First-principles data

PtAl in P2<sub>1</sub>3, #198, freestanding 0.73-nm-thick (100)-oriented thin film, 6-atomic-layer slab, both surfaces Al/Pt-terminated and cut 0.92 Å above the next Al/Pt layer, ordered O adlayer on the top surface at 4.2 atoms/nm²; r2SCAN meta-GGA (remark: not checked against measurements); adsorption energy per O atom relative to ½ O<sub>2</sub> (negative = bound, no ZPE): -2.82 eV
MoP (molybdenum monophosphide) in P-6m2, #187, freestanding 0.84-nm-thick (10-10)-oriented thin film, 6-atomic-layer slab, asymmetric termination, ordered O adsorption on the P-terminated top side at a coverage of 9.7 × 10¹⁴ atoms/cm²; RPBE on rescaled r2SCAN geometries (remark: not checked against measurements); adsorption energy per O atom relative to ½ O<sub>2</sub> (negative = bound, no ZPE): -1.72 eV
TiN (titanium mononitride) in Fm-3m, #225, freestanding 1.06-nm-thick (100)-oriented thin film, 5 atomic planes, ordered array of 5.6 O adatoms per nm² on the upper surface; RPBE on rescaled r2SCAN geometries (remark: not checked against measurements; partly reconstructed from the ideal cut); adsorption energy per O atom relative to ½ O<sub>2</sub> (negative = bound, no ZPE): -2.42 eV
NiSi (nickel monosilicide) in Pnma, #62, freestanding 1.11-nm-thick (001)-oriented thin film, 16-atomic-layer slab, Si-terminated on both sides, unrelaxed spacing of 0.59 Å to the subsurface Ni layer, ordered O adlayer of 5.9 atoms/nm² on the top surface; RPBE on rescaled r2SCAN geometries (remark: not checked against measurements); adsorption energy per O atom relative to ½ O<sub>2</sub> (negative = bound, no ZPE): -2.65 eV